Calculated properties

InGa2AlP4 (space group P3m1), Pb substituting for In, 1 in 4 | r2SCAN | substitution energy: 1.90 eV
Y2CrFe (space group R3m), Ni substituting for Cr, 1 in 7 | mBEEF (remark: doubtful: it includes the strain energy of another functional's geometry) | substitution energy: -0.87 eV
Cu4In3AlO8 (space group C2/m, #12), neutral V_In center (site 1 of 2), supercell size: 32 atoms | PBEsol+DMFT | largest lasting moment of a d shell in the paramagnet: 0.006 μB | largest instantaneous moment of a d shell: 0.322 μB
Ga2B4AsSb5 (space group Pmm2, #25) | r2SCAN | energy of formation: 0.22 eV per atom
Sn3GeSSe7 (space group Cm, #8), Te_Se center (site 6 of 7), substituted fraction x = 1/21 | mBEEF (remark: doubtful: it includes the strain energy of another functional's geometry) | substitution energy: 0.44 eV
Ba2Mn3As2O2 (space group I4/mmm) | HSE06 (remark: not the ground state) | net moment: 1.44 μB per atom
niobium diselenide (NbSe2) (space group Cm, #8), As_Se center (site 2 of 2), substituted fraction x = 1/24 | rVV10 (remark: doubtful: the cells may differ in a second way, such as a distortion that only some of them made, so their differences needn't come from the stated change) | density of states within about 0.4 eV of the Fermi level: 0.714 states/eV per atom
BaGaAlTe4 (space group P4/nbm), (100) surface, 8.4 Å film | PBEsol | electron affinity: 3.83 eV
NaBaBO3 (space group C2/m, #12), neutral V_Ba center, pure-element reservoirs, 48-atom supercell | rMS-RPBEl (remark: doubtful: it includes the strain energy of another functional's geometry) | defect formation energy: 7.81 eV
InAl3P2As2 (space group P-4m2), neutral As-on-P antisite, 32-atom cell, from the pure elements | LDA (remark: doubtful: it includes the strain energy of another functional's geometry) | defect formation energy: 0.17 eV
CaYRh2 (space group P4/mmm, #123) | PBEsol | bulk modulus: 92 GPa
La3Pd (space group Cmcm, #63), (110) slab, t_film = 3.7 Å | HSE12 | computed band gap: 0.00 eV
Ba3Sr2Al5Sn (space group P-6m2, #187) | PBEsol | density of states within about 0.4 eV of the Fermi level: 0.508 states/eV per atom
Ti4Co3 (space group P63/m) | r2SCAN | energy of formation: -0.20 eV per atom
Ti4MoIr5 (space group P4/mmm, #123) | HISS | density of states within about 0.2 eV of the Fermi level: 0.465 states/eV per atom
La2Pd2ZnSn (space group Pmc2_1, #26) | r2SCAN | density of states within about 0.4 eV of the Fermi level: 0.588 states/eV per atom | shear modulus (Hill average): 17.40 GPa | Young's modulus (Hill average): 48.38 GPa | energy of mixing from LaPdZn and LaPdSn in the Pnma structure: 16.57 meV/atom | Poisson's ratio (Hill average): 0.390 | longitudinal speed of sound in a polycrystal: 3.460 km/s